First-principles data

compound & case & theory & remark & result \\
\hline
clean W(110) surface & reaction HfCp(NMe2)3 → Hf(C5H5)(NMe2)2* + NMe2* (HfCp(NMe2)3 = (cyclopentadienyl)tris(dimethylamido)hafnium) at a full inhibitor layer of butanethiol (bound by BuSH → C4H9S* + ½ H2; 6.1 per nm²), less one molecule per cell,, 1.48 nm² cell, gas at 10 Pa & transition-state theory on r2SCAN+rVV10 & not checked against measurements; from a constrained structure, not a true saddle; the reference layer relaxed to a lower form; with estimated vibrations & log10 of the prefactor of the reaction from the adsorbed state in s⁻¹ at 250 °C 8.2; log10 of the rate constant from the adsorbed state in s⁻¹ at 250 °C -48.5 \\
a-SiO$_{2}$ with an OH site density of 4.1 sites/nm² & H2 adsorbed on a full inhibitor layer of (dimethylamino)dimethyl(octyl)silane (bound by SiMe2(nOct)(NMe2) + H* → SiC10H23* + C2H7N; 2.8 per nm²), 1.45 nm² cell & optB88-vdW//r2SCAN+rVV10 & r2SCAN+rVV10 missed its lab check on layers' densities and losses; one patch of a glass that a learned potential made; the reference surface relaxed to a lower form; the slab has a lower form & adsorption energy for molecular (undissociated) adsorption, negative if favorable -0.07 eV \\